Calculated properties

| Compound | Symmetry | Case | Functional | Remark | Result |
|---|---|---|---|---|---|
| MoS2 monolayer with an H adatom density of 1.4 nm⁻² | - | reaction H(g) → H(surface), 1.40 nm² cell | r2SCAN+rVV10 | not checked against measurements | cumulative average reaction energy up to this coverage, starting from zero -1.04 eV |
| wurtzite gallium mononitride | - | interstitial Al atom (Al_i), charge +1, no free-carrier scattering, 1e20 defects/cm³, averaged over directions | r2SCAN + T-matrix and Boltzmann transport | this method missed its lab check on dopants that give free carriers; the defect's scattering is probably a little low | phonon thermal conductivity at room temperature including only the defect's force-constant perturbation and not its mass 84.9 W/m-K |
| c-diindium trioxide | - | substitutional Te on the O site (TeO), net spin 1 μB at charge +3 and 0 μB at charge +2, in a metastable form at charge +2 | DD-r2SCAN | it has rearranged away from the named sites; one charge is never the lowest (negative U); from an extrapolated curve; such barriers missed their lab check, and real ones can be far lower | classical barrier for electron capture at charge state +3 (configuration-coordinate diagram) 0.05 eV |
| Re_1 on Zn(0001) | - | - | RPBE | the same calculation in r2SCAN+rVV10 missed its lab check on metal adatoms; functionals disagree on its spin | Ead, free-atom reference (negative for exothermic adsorption) -2.908 eV |
| dinickel silicide (Ni2Si) | Pnma | substitutional Pt on the Ni site (PtNi), the lowest of the inequivalent sites, rich limits set by the pure elements or spontaneous vacancies, ignoring other compounds | r²SCAN | not checked against measurements | defect formation energy of dissolved Pt, Ni-rich chemical potentials, bulk Pt reference 0.11 eV; defect formation energy of dissolved Pt, Si-rich chemical potentials, bulk Pt reference -0.68 eV |
| baddeleyite-type hafnium(IV) oxide | - | defect pair of substitutional Al on the Hf site and an interstitial Cu atom (Al_Hf–Cu_i), in its lowest form at each charge | r²SCAN | not checked against measurements | relaxation volume (charge state +2, electron reservoir at the VBM) 1.2 Å^3; ΔV_rel (q = +2, EF = EC) 2.9 Å^3; formation energy shift per percent of tensile biaxial (001) strain, q = +2, at EF = EV 40 meV/%; dE_f/dε (uniaxial stress ∥ [100], tensile ε > 0, q = +2, EF = E_VBM) 8 meV/% |
| SiH3Br(ads) → SiH3(ads) + Br(ads) on C54-TiSi2(131) (Si/Ti termination, a < b < c) | - | - | RPBE//rev-vdW-DF2 | not checked against measurements | energy of reaction with all species adsorbed separately -1.18 eV |
| clean Cu(111) surface | - | O atom (bonded to O, and to 2 Cu of the surface) of intact adsorbed HO2, coverage 1.14 per nm² | r2SCAN ΔSCF on r2SCAN+rVV10 geometries | not checked against measurements; at best metastable, as a reacted form is lower | O 1s BE shift from O with 2 bonded H neighbors in H2O vapor (WF of the adsorbate-free surface added) -4.32 eV; oxygen 1s chemical shift (initial-state part, relative to oxygen bonded to 2 H in H2O vapour, after adding the work function of the surface without adsorbates) 1.86 eV; final-state (FS) term of the O 1s CLS (ref. O bound to 2 H in H2O gas, adsorbate-free surface WF added) -6.18 eV |
| gaseous TiCp(NMe2) | - | name: (cyclopentadienyl)(dimethylamido)titanium | binary-encounter-Bethe (BEB) theory on G0W0 levels//ωB97X-D3(BJ) | not checked against measurements | total electron-impact ionization cross section at 8 eV 0.415 Å²; total electron-impact ionization cross section at 10 eV 1.62 Å²; total electron-impact ionization cross section at 12 eV 3.15 Å²; total electron-impact ionization cross section at 15 eV 5.96 Å²; total electron-impact ionization cross section at 20 eV 11.4 Å²; total electron-impact ionization cross section at 30 eV 19.0 Å² |
| a shorted capacitor of polar (Pca21) Hf0.5Zr0.5O2 (001) between Ta-ended TaN(111) electrodes | - | 8 cation planes thick, ordered alloy, rock-salt TaN strained to fit the film, abrupt single-domain model, polarization counted from cubic fluorite, with 1/2 O removed and 1/2 N added for each outermost cation at its top interface, polarized away from the top interface | HSE06 band edges on the r2SCAN+rVV10 line-up | this method missed its lab check; an electrode reconstructed | n-type Schottky barrier with polarisation pointing away from the interface 1.78 eV; electron barrier height for polarization directed toward the interface 2.27 eV; p-type Schottky barrier with polarisation pointing away from the interface 4.00 eV; hole SBH at the interface on the head side of the polarization vector 3.51 eV |
| the second transition state in the aqueous oxidation of the Si-H bond of Si(SiH3)(OH)2-H (a cluster model of silicon) by H2O2 with NH3 | - | 3 further explicit waters, etchant at 1 mol/L, its parts already together, multistep oxidation; at this point: H-O forms, Si-H breaks, O-O breaks and H transfer | B3LYP-D4/C-PCM | - | Si–H(leaving group) distance 1.623 Å; imaginary frequency magnitude 625 1/cm |
| monoclinic-phase (001) HfO2 on top of a-SiO2 | - | interstitial H (charge -1; 4.2 Å into the monoclinic HfO2 from the interface; nearest its centre are H at 0.0 Å, Hf at 2.1 Å and Hf at 2.1 Å) in a stack | PBEsol on HSE06 geometries | atoms' shifts narrowly missed their lab check; one small model of the interface | change in O 1s binding energy on introducing the defect (initial-state model, 2-atom average at 2.7 Å from the defect centre) 0.04 eV; change in initial-state Hf 4f binding energy caused by the defect at one atom 2.7 Å from its centre -0.10 eV; change in initial-state O 1s binding energy caused by the defect at one atom 2.9 Å from its centre 0.10 eV; change in Hf 4f binding energy on introducing the defect (initial-state model, 2-atom average at 3.0 Å from the defect centre) -0.06 eV; change in initial-state O 1s binding energy caused by the defect at one atom 3.1 Å from its centre -0.20 eV; change in initial-state O 1s binding energy caused by the defect at one atom 3.2 Å from its centre -0.09 eV |